Crystal & Space group & Case & Method & Remark & Log10 of the equilibrium pairing constant (the pairs' concentration over the product of the lone atoms', all per host atom, in dilute solution at 100 °C) & Log10 of the equilibrium pairing constant (the pairs' concentration over the product of the lone atoms', all per host atom, in dilute solution at 400 °C) \\
\hline
Mo (molybdenum) & Im$\bar{3}$m, no. 229 & Ru_Mo + H_i defect complex, supercell with 108 lattice sites & DFT (r2SCAN) & not checked against measurements; only an order of magnitude, with no vibrational entropy & 2.1 & 1.5 \\
Ru (ruthenium metal) & P6$_3$/mmc, no. 194 & Mo_Ru + O_i defect complex, supercell with 96 lattice sites & DFT (r2SCAN) & not checked against measurements; only an order of magnitude, with no vibrational entropy & 7.2 & 4.2 \\
Co (cobalt) & Fm$\bar{3}$m, no. 225 & H-O interstitial pair, supercell with 108 lattice sites & RPBE on rescaled r2SCAN geometries & not checked against measurements; only an order of magnitude, with no vibrational entropy & 1.3 & 1.2 \\
NiSi (nickel monosilicide) & Pnma, no. 62 & N-O pair (both atoms off-center substitutionals on Ni sites), MnP structure, 96-atom host supercell & RPBE on rescaled r2SCAN geometries & not checked against measurements; may include binding to the vacancies beside the guests; the two sharing one site, which wasn't tried, may be lower; the interaction reaches far, so further shells and periodic images may matter; only an order of magnitude, with no vibrational entropy & 21.8 & 12.2 \\
Cu (copper) & Fm$\bar{3}$m, no. 225 & Ag_Cu–S_Cu defect pair, supercell with 108 lattice sites & RPBE on rescaled r2SCAN geometries & not checked against measurements; only an order of magnitude, with no vibrational entropy & 2.0 & 1.8 \\
Rh & Fm-3m, No. 225 & interstitial O paired with Cl substituting for Rh, 108-site supercell & DFT (r2SCAN) & not checked against measurements; the interaction reaches far, so further shells and periodic images may matter; only an order of magnitude, with no vibrational entropy & 12.5 & 6.6 \\